Within r2SCAN, an O atom (bonded to 2 In and 1 Ga; 4.00 Å from the defect) at an O vacancy (charge +2; the missing O was bonded to 1 In and 3 Zn; nearest metals In at 2.2 Å, Zn at 2.3 Å, Zn at 2.4 Å, Zn at 2.5 Å and Ga at 3.6 Å) in InGaZnO<sub>4</sub> (amorphous, low density, 5.24 g/cm³) (remark: such values missed their lab check; a learned potential made the glass; includes a lasting rearrangement of the glass) is found to have a C_Q(¹⁷O) of 2.17 MHz and a quadrupolar asymmetry of 0.35.
An O atom (neighbours Ga at 1.88 Å (which has 4 O), Ga at 1.90 Å (4 O), In at 2.09 Å (5 O); 2.52 Å from the defect) at interstitial H (charge -1; as H on metal; nearest metals Ga at 1.6 Å, In at 1.9 Å, Ga at 2.7 Å, In at 2.9 Å and Ga at 3.0 Å) in amorphous indium gallium oxide with an atomic In:Ga ratio of 1:1 was studied in HSE06 on r2SCAN geometries (remark: such values missed their lab check; a learned potential made the glass; usually not the lowest form at this charge), where its C_Q(¹⁷O) equals 6.04 MHz and its quadrupolar asymmetry equals 0.22.
Within HSE06 on r2SCAN geometries, an O atom (bonded to 2 Ga and 1 Zn; to 1 In, 2 Ga and 1 Zn without the defect; 3.60 Å from the defect) at interstitial H (charge +1; as a hydroxyl; nearest metals Ga at 2.3 Å, Zn at 2.5 Å, In at 2.6 Å, In at 2.9 Å and Ga at 2.9 Å) in a-In–Ga–Zn–O with cation ratio In:Ga:Zn = 1:3:6 (remark: such values missed their lab check; a learned potential made the glass) is found to have a C_Q(¹⁷O) of 4.65 MHz.
Within LAK on r2SCAN geometries, an O atom (bonded to 1 In, 1 Ga and 1 Zn; 3.29 Å from the defect) at an O vacancy holding one H (charge +1; as H on metal; the missing O was bonded to 1 In and 2 Ga; nearest metals Ga at 1.9 Å, Ga at 1.9 Å, In at 2.7 Å, Zn at 3.4 Å and In at 3.5 Å) in amorphous In-Ga-Zn oxide (In:Ga:Zn = 1:3:2) (remark: such values missed their lab check; a learned potential made the glass) is found to have a C_Q(¹⁷O) of -2.91 MHz.
An O atom (bonded to 4 Zn at 1.93 to 2.05 Å) (the lower in coupling of 2 such) in amorphous gallium zinc oxide with an atomic Ga:Zn ratio of 1:5 (defect-free, quenched sample 2) was studied in r2SCAN with semicore states (remark: such values missed their lab check; a learned potential made the glass), where its C_Q(¹⁷O) equals -2.69 MHz.
An O atom (bonded to 3 In and 1 Ga; 3.55 Å from the defect) at an O vacancy holding two H (charge +2; as one H on metal and a hydroxyl; the missing O was bonded to 1 In and 2 Zn; nearest metals Zn at 1.9 Å, In at 2.2 Å, Zn at 2.4 Å, In at 3.1 Å and Zn at 3.6 Å) in a-In–Ga–Zn–O with cation ratio In:Ga:Zn = 2:1:3 was studied in r2SCAN (remark: such values missed their lab check; a learned potential made the glass), where its C_Q(¹⁷O) equals -3.34 MHz and its quadrupolar asymmetry equals 0.62.
Within LAK on r2SCAN geometries, an O atom (bonded to 2 Ga and 1 Zn; 3.17 Å from the defect) at interstitial H (charge -1; as a hydroxyl; nearest metals Ga at 2.5 Å, Ga at 2.6 Å, Ga at 2.6 Å, In at 2.7 Å and Ga at 3.4 Å) in a-In–Ga–Zn–O with cation ratio In:Ga:Zn = 1:2:1 (remark: such values missed their lab check; a learned potential made the glass; metals trap two of the electrons, and in HSE06 such forms are almost never as stable as charge +1; includes a lasting rearrangement of the glass) is found to have a C_Q(¹⁷O) of 3.94 MHz.
Within LAK on r2SCAN geometries, an O atom (bonded to 3 In at 2.05 to 2.07 Å) in amorphous In-Ga-Zn oxide (In:Ga:Zn = 4:1:1) (defect-free, quenched sample 4) (remark: such values missed their lab check; a learned potential made the glass) is found to have a C_Q(¹⁷O) of 5.59 MHz.
An O atom (bonded to 2 Ga and 1 Zn at 1.83 to 1.97 Å) in amorphous gallium zinc oxide with an atomic Ga:Zn ratio of 5:1 (defect-free, quenched sample 2) was studied in LAK on r2SCAN geometries (remark: such values missed their lab check; a learned potential made the glass), where its C_Q(¹⁷O) equals 5.14 MHz.
An O atom (bonded to 2 In and 1 Ga; 2.55 Å from the defect) at interstitial H (charge -1; as a hydroxyl; nearest metals In at 2.6 Å, Ga at 2.8 Å, Ga at 2.8 Å, In at 2.9 Å and Ga at 3.0 Å) in amorphous indium gallium oxide with an atomic In:Ga ratio of 3:1 was studied in r2SCAN (remark: such values missed their lab check; a learned potential made the glass; it may ionize in a larger cell; metals trap two of the electrons, and in HSE06 such forms are almost never as stable as charge +1), where its C_Q(¹⁷O) equals -1.39 MHz and its quadrupolar asymmetry equals 0.38.
An O atom (bonded to 1 In and 3 Zn; 3.32 Å from the defect) at an O vacancy (charge 0; the missing O was bonded to 2 In and 2 Zn; nearest metals In at 1.7 Å, Zn at 2.3 Å, In at 2.5 Å, Zn at 2.6 Å and Zn at 3.1 Å) in amorphous indium zinc oxide with an atomic In:Zn ratio of 1:3 was studied in HSE06 on r2SCAN geometries (remark: such values missed their lab check; a learned potential made the glass; it may ionize in a larger cell; includes a lasting rearrangement of the glass), where its C_Q(¹⁷O) equals -2.07 MHz.
An O atom (bonded to 1 In and 2 Ga; 2.20 Å from the defect) at an O vacancy holding one H (charge +1; as H on metal; the missing O was bonded to 1 In, 2 Ga and 1 Zn; nearest metals Ga at 2.0 Å, Ga at 2.2 Å, Zn at 2.2 Å, In at 2.6 Å and Ga at 2.9 Å) in amorphous In-Ga-Zn oxide (In:Ga:Zn = 2:3:1) was studied in LAK on r2SCAN geometries (remark: such values missed their lab check; a learned potential made the glass; includes a lasting rearrangement of the glass), where its C_Q(¹⁷O) equals 5.70 MHz.
Within LAK on r2SCAN geometries, an O atom (bonded to 1 In, 1 Ga and 1 Zn at 1.82 to 2.25 Å) in amorphous In-Ga-Zn oxide (In:Ga:Zn = 3:1:2) (defect-free, quenched sample 4) (remark: such values missed their lab check; a learned potential made the glass) is found to have a C_Q(¹⁷O) of 4.89 MHz.
An O atom (bonded to 2 Ga and 1 Zn; 3.05 Å from the defect) at interstitial H (charge -1; as a hydroxyl; nearest metals Ga at 2.4 Å, Ga at 2.5 Å, Ga at 2.9 Å, In at 3.1 Å and Ga at 3.3 Å) in a-In–Ga–Zn–O with cation ratio In:Ga:Zn = 1:4:1 was studied in r2SCAN (remark: such values missed their lab check; a learned potential made the glass; metals trap two of the electrons, and in HSE06 such forms are almost never as stable as charge +1), where its C_Q(¹⁷O) equals 5.97 MHz and its quadrupolar asymmetry equals 0.36.
Within r2SCAN, an O atom (bonded to 1 In, 1 Ga and 1 Zn; 3.07 Å from the defect) at an O vacancy (charge +2; the missing O was bonded to 2 In, 1 Ga and 1 Zn; nearest metals In at 2.1 Å, Zn at 2.4 Å, Ga at 2.4 Å, In at 2.7 Å and In at 3.5 Å) in amorphous In-Ga-Zn oxide (In:Ga:Zn = 2:1:1) (remark: such values missed their lab check; a learned potential made the glass; the structure isn't a minimum in HSE06) is found to have a C_Q(¹⁷O) of 5.16 MHz and a quadrupolar asymmetry of 0.22.
Within r2SCAN, an O atom (bonded to 2 In and 2 Zn; 3.10 Å from the defect) at an O vacancy holding one H (charge +1; as H on metal; the missing O was bonded to 3 In; nearest metals In at 2.1 Å, In at 2.3 Å, In at 2.6 Å, In at 2.9 Å and In at 3.3 Å) in a-In–Ga–Zn–O with cation ratio In:Ga:Zn = 5:1:6 (remark: such values missed their lab check; a learned potential made the glass) is found to have a C_Q(¹⁷O) of -1.27 MHz and a quadrupolar asymmetry of 0.46.
Within LAK on r2SCAN geometries, an O atom (neighbours In at 2.06 Å (which has 3 O), In at 2.19 Å (6 O), In at 2.20 Å (6 O); 1.71 Å from the defect) at an O vacancy holding two H (charge 0; as two H on metals; the missing O was bonded to 4 In; nearest metals In at 2.3 Å, In at 2.6 Å, In at 2.6 Å, In at 2.8 Å and Zn at 3.0 Å) in amorphous indium zinc oxide with an atomic In:Zn ratio of 1:2 (remark: such values missed their lab check; a learned potential made the glass) is found to have a C_Q(¹⁷O) of 4.14 MHz and a quadrupolar asymmetry of 0.67.
Within HSE06 on r2SCAN geometries, an O atom (bonded to 1 In, 2 Ga and 1 Zn at 1.92 to 2.19 Å) in amorphous In-Ga-Zn oxide (In:Ga:Zn = 2:2:1) (defect-free, quenched sample 3) (remark: such values missed their lab check; a learned potential made the glass) is found to have a C_Q(¹⁷O) of 2.27 MHz.
An O atom (bonded to 4 In; 3.66 Å from the defect) at an O vacancy (charge 0; the missing O was bonded to 2 In, 1 Ga and 1 Zn; nearest metals Zn at 1.5 Å, In at 1.9 Å, Ga at 2.5 Å, In at 2.6 Å and Zn at 3.1 Å) in a-In–Ga–Zn–O with cation ratio In:Ga:Zn = 2:1:2 was studied in LAK on r2SCAN geometries (remark: such values missed their lab check; a learned potential made the glass), where its C_Q(¹⁷O) equals 1.65 MHz.
Within r2SCAN, an O atom (bonded to 2 Ga and 1 Zn; 2.79 Å from the defect) at an O vacancy holding one H (charge -1; as H on metal; the missing O was bonded to 2 Ga and 2 Zn; nearest metals Ga at 1.3 Å, Zn at 1.8 Å, Zn at 2.1 Å, Zn at 3.2 Å and Zn at 3.4 Å) in amorphous gallium zinc oxide with an atomic Ga:Zn ratio of 1:1 (remark: such values missed their lab check; a learned potential made the glass; metals trap two of the electrons, and in HSE06 such forms are almost never as stable as charge +1; the sign means little, as η is near 1) is found to have a C_Q(¹⁷O) of 4.73 MHz and a quadrupolar asymmetry of 0.92.
Within HSE06 on r2SCAN geometries, an O atom (bonded to 4 Zn; 3.59 Å from the defect) at an O vacancy holding two H (charge +2; as one H on metal and a hydroxyl; the missing O was bonded to 1 Ga and 3 Zn; nearest metals Ga at 1.9 Å, Zn at 1.9 Å, Zn at 2.1 Å, Zn at 2.8 Å and Zn at 3.3 Å) in amorphous gallium zinc oxide with an atomic Ga:Zn ratio of 1:2 (remark: such values missed their lab check; a learned potential made the glass) is found to have a C_Q(¹⁷O) of 1.81 MHz.
Within HSE06 on r2SCAN geometries, an O atom (bonded to 2 Ga and 1 Zn; 1.94 Å from the defect) at interstitial H (charge -1; as a hydroxyl; nearest metals Zn at 2.4 Å, Ga at 2.6 Å, Ga at 2.7 Å, Zn at 3.0 Å and Ga at 3.0 Å) in a-In–Ga–Zn–O with cation ratio In:Ga:Zn = 1:1:2 (remark: such values missed their lab check; a learned potential made the glass; metals trap two of the electrons, and in HSE06 such forms are almost never as stable as charge +1) is found to have a C_Q(¹⁷O) of -3.76 MHz.
An O atom (bonded to 3 In; 3.08 Å from the defect) at an O vacancy holding two H (charge +2; as one H on metal and a hydroxyl; the missing O was bonded to 3 In and 1 Zn; nearest metals In at 1.9 Å, In at 2.3 Å, Zn at 2.6 Å, In at 2.8 Å and In at 3.4 Å) in a-In–Ga–Zn–O with cation ratio In:Ga:Zn = 10:1:1 was studied in r2SCAN (remark: such values missed their lab check; a learned potential made the glass), where its C_Q(¹⁷O) equals 4.67 MHz and its quadrupolar asymmetry equals 0.30.
Within r2SCAN, an O atom (bonded to 3 In and 1 Zn; 3.52 Å from the defect) at an O vacancy holding two H (charge +2; as one H on metal and a hydroxyl; the missing O was bonded to 4 In; nearest metals In at 2.0 Å, In at 2.1 Å, In at 2.4 Å, In at 2.6 Å and In at 3.5 Å) in amorphous indium zinc oxide with an atomic In:Zn ratio of 1:1 (remark: such values missed their lab check; a learned potential made the glass) is found to have a C_Q(¹⁷O) of 2.70 MHz and a quadrupolar asymmetry of 0.49.